{"compound": "a-SiCN:H with 21 at.% H (modeled as Si46N32C26H28)", "system": "reaction Si-N + H2O → Si-OH + H-N of one molecule with one Si-N bond, one reaction site chosen for its low-lying saddle point, scissile bond 1.84 Å, target Si with a first shell of 1 N and 3 C, leaving N shared by 3 Si at 84° and 132° to the scissile bond", "method": "rev-vdW-DF2 on r2SCAN+rVV10 geometries", "remark": "not checked against measurements; the glass is a bond-switching model; this glass's gap and easiest reactions may be those of defects", "pre-reactive complex energy relative to the separated reactants (free molecule and empty glass) [eV]": -0.38}
{"compound": "Sr and Zr co-doped wurtzite AlN (4.17% and 4.17% of cation sites, respectively)", "system": "unstressed, disorder represented by a single Al44Sr2Zr2N48 quasirandom cell", "method": "r2SCAN+rVV10", "longitudinal sound velocity v_33^D [km/s]": 10.09}